Simulation summary

triclinic Sr4BiV6WO22 (P1) by r2SCAN meta-GGA => shear modulus of elasticity 34 GPa, Young's modulus 89 GPa
CdTa2O6 (Pbcn) by r2SCAN meta-GGA => shear modulus of elasticity 61 GPa, Young's modulus 161 GPa
tetragonal UCl4F (I4/m) by r²SCAN+rVV10 => shear modulus of elasticity 11 GPa, Young's modulus 27 GPa
Y4Mg3Co2 (P2/m) by r²SCAN+rVV10 => shear modulus of elasticity 25 GPa, Young's modulus 65 GPa
tetragonal Cu12GaSi3 (P4/mmm) by r2SCAN meta-GGA => shear modulus of elasticity 64 GPa, Young's modulus 170 GPa
Er2AsBr2 (P-3m1) by r²SCAN+D4 => shear modulus of elasticity 17 GPa, Young's modulus 43 GPa
cubic perovskite RbPaO3 by r²SCAN+rVV10 => shear modulus of elasticity 72 GPa, Young's modulus 186 GPa
HfMn6GaGe5 (P-6m2) by r2SCAN meta-GGA => shear modulus of elasticity 105 GPa, Young's modulus 254 GPa
orthorhombic ZrCoCd (Cmcm) by r2SCAN meta-GGA => shear modulus of elasticity 48 GPa, Young's modulus 124 GPa
orthorhombic lithium orthotitanate (Cmcm) by r2SCAN meta-GGA => shear modulus of elasticity 46 GPa, Young's modulus 117 GPa
CsGaS2-mC16 by r2SCAN meta-GGA => shear modulus of elasticity 8 GPa, Young's modulus 21 GPa
G-phase Ti6Ni16Si7 by r2SCAN meta-GGA => shear modulus of elasticity 116 GPa, Young's modulus 295 GPa
hexagonal Ti2Ge (P-62m) by r2SCAN meta-GGA => shear modulus of elasticity 81 GPa, Young's modulus 203 GPa
orthorhombic Ag2SnSe2S (Cmc2_1) by r2SCAN meta-GGA => shear modulus of elasticity 12 GPa, Young's modulus 33 GPa
orthorhombic Nb5B6 (Cmmm) by r²SCAN+rVV10 => shear modulus of elasticity 217 GPa, Young's modulus 519 GPa
hexagonal MnFeGa (P6_3/mmc) by r2SCAN meta-GGA => shear modulus of elasticity 80 GPa, Young's modulus 204 GPa
monoclinic YZr15Si16 (Cm) by r2SCAN meta-GGA => shear modulus of elasticity 94 GPa, Young's modulus 233 GPa
tetragonal ordered Mg0.5Hg0.5SiAs2 (I-4) by r²SCAN+rVV10 => shear modulus of elasticity 33 GPa, Young's modulus 86 GPa
tetragonal NaInGeSe4 (I-4) by r²SCAN+rVV10 => shear modulus of elasticity 10 GPa, Young's modulus 26 GPa
tetragonal Ti3Tc2Ag (P4/mmm) by r²SCAN+rVV10 => shear modulus of elasticity 66 GPa, Young's modulus 176 GPa
AgCuCdGeSe4 (I-4) by r²SCAN+rVV10 => shear modulus of elasticity 17 GPa, Young's modulus 48 GPa
rhombohedral ordered Hg0.5Cd0.5Te (R3m) by r²SCAN+rVV10 => shear modulus of elasticity 13 GPa, Young's modulus 36 GPa
monoclinic Cu(CO)(HSO4) (P2_1/c) by r²SCAN+rVV10 => shear modulus of elasticity 9 GPa, Young's modulus 23 GPa
orthorhombic CaY2S4 (Pnma) by r2SCAN meta-GGA => shear modulus of elasticity 33 GPa, Young's modulus 84 GPa